Calculated properties

* monoclinic HfO₂, Y_Hf–Ta_Hf, charge -1, spin 1/2, about C1 symmetry, nucleus: Ta with 7 O at 2.00 to 2.24 Å, part of the defect and with the most spin: HSE06 (remark: transition-metal guests' couplings missed their lab check; much of the isotropic part may be the PAW potential's error; the PAW potential made test molecules' isotropic parts too large; the orbital term is left out, and may be large; the isotropic part lacks core polarization; in a test radical the isotropic part was over 25% off the all-electron value) isotropic ¹⁸¹Ta hyperfine coupling a -462 MHz
* SnS-type monolayer of Sn₂SSe (Sn and S above, Sn and Se below), with no polar displacement, on the polar form's lattice: r²SCAN (remark: not checked against measurements) energy relative to the polar form 234.69 meV per 4-atom cell
* HfZrO4 (space group Pc), Ga on Hf's site next to interstitial H, polar orthorhombic phase, Hf and Zr in alternate (001) planes, charge -1, spin 1/2, about C1 symmetry, nucleus: Hf with 7 O at 2.05 to 2.25 Å, 3.39 Å from the atom with the most spin: HSE06 (remark: this charge is never the stable one; the isotropic part lacks core polarization) isotropic ¹⁷⁷Hf hyperfine coupling a 2.87 MHz, axial ¹⁷⁷Hf hyperfine coupling b (A∥ = a + 2b) 0.41 MHz
* gallium zinc oxide (amorphous, 1 Ga per 5 Zn), O atom (bonded to 1 Ga and 2 Zn; 2.56 Å from the defect) at an O vacancy holding one H (charge -1; as H on metal; the missing O was bonded to 1 Ga and 3 Zn; nearest metals Ga at 1.7 Å, Zn at 1.8 Å, Zn at 2.3 Å, Zn at 2.6 Å and Zn at 3.1 Å): r²SCAN (remark: not checked against measurements; a learned potential made the glass; it may ionize in a larger cell; metals trap two of the electrons, and in HSE06 such forms are almost never as stable as charge +1; without the cell's charged background, about 0.2 eV higher per unit of positive charge; with the core hole its sign may differ) initial-state O 1s binding-energy shift (relative to its element's mean in the defect-free film) -0.51 eV, initial-state O 1s binding-energy shift (relative to the same atom without the defect) -0.19 eV
* reaction Ti(cyclo[CCHCHCHCH])(CH3)2(Cp)* → Ti(CH3)2(Cp)* + cyclo[CCHCHCHCH]* on Si/Ti-terminated Ti5Si3(0001): harmonic transition-state theory on rev-vdW-DF2 (remark: this method missed its lab check on barriers; the program warned about an electronic state) log10 of the backward rate constant in s⁻¹ (300 °C, per site at unit coverages) -15.5
* reactant-complex minimum on the gas-phase potential energy surface for the protolysis HfCl₄ + CH₃CH(CH₃)OH → Hf(CH₃CH(CH₃)O)Cl₃ + HCl, S = 0: r²SCAN-D4//ωB97X-D3(BJ) (remark: not checked against measurements) enthalpy at 298 K relative to the separated reactants -87.2 kJ/mol
* gaseous CrO2H(NMe2)⁺, doublet, rearranged, cation of: (dimethylamido)hydridodioxochromium: ωB97X-D3(BJ) Hirshfeld charge on the Cr atom 0.86 e, least positive Hirshfeld charge on one O atom -0.32 e, most positive Hirshfeld charge on one O atom -0.23 e, Hirshfeld spin population on the Cr atom 1.92, lowest Hirshfeld spin population on one O atom -0.17, highest Hirshfeld spin population on one O atom 0.02
* zinc-blende SZn (space group F-43m, #216), Al_Zn–Ag_Zn, charge 0, atom: Ag with 4 S at 2.48 to 2.51 Å, part of the defect: r²SCAN ΔSCF (remark: such values missed their lab check, which had only other elements) core-level Ag 3d binding-energy shift (relative to Ag on Zn's site at charge -1) 0.47 eV, initial-state part of the Ag 3d shift (relative to Ag on Zn's site at charge -1) 0.47 eV, final-state (screening) part of the Ag 3d shift (relative to Ag on Zn's site at charge -1) 0.00 eV
* hydrolytic cleavage of the Si-C linkage of Si(OH)₃-C₆H₅ by H₃O⁺(aq) (cluster model, low-k film as deposited or plasma-treated), with 3 extra water molecules treated explicitly, 1 mol L⁻¹ etchant, direct pathway involving no adduct: PBE0-D3(BJ)/SMD//B3LYP-D4 (remark: this method missed its lab check; probably too high, as the hydronium must stay beside the bond) Gibbs energy barrier at 25 °C (largest rise from the reactants or any minimum reached first) 117.9 kJ/mol, log10 of the Eyring rate per bond in s⁻¹ (25 °C, 1 mol/L of etchant) -7.9
* additional tungsten atom in the amorphous Ta₃N₅ matrix, averaged over the lowest-energy site in each cell: HSE06 on r²SCAN geometries (remark: not checked against measurements; a learned potential made the glass; charge or spin leaves the guest in some cells; an electronic state is unsure; a charge between them is left out, as it didn't stay on the guest) transition level above valence band (+6/+4) 1.65 eV
* reaction Ir(C2H4)2(acac)* → Ir(C2H4)2* + acac* on Ir(111) precovered with 15.5 Zn per nm², 1.61 nm² cell, acac: acetylacetonate: r²SCAN+rVV10//rev-vdW-DF2 (remark: the same calculation in rev-vdW-DF2 missed its lab check on clean surfaces' barriers; the barrier may be far too high, as the path may not begin at the reactant's lowest pose; the saddle is mainly another motion than the bond's breaking) activation barrier from the adsorbed reactant 0.37 eV, energy of the transition state relative to the gas-phase reactant -0.67 eV
* an extra W atom in phosphosilicate glass with one P to eight Si, Fermi level at mid-gap: HSE06 on r²SCAN geometries (remark: not checked against measurements; the glass is a bond-switching model; no lower charge was tried) most stable charge state 0.00 e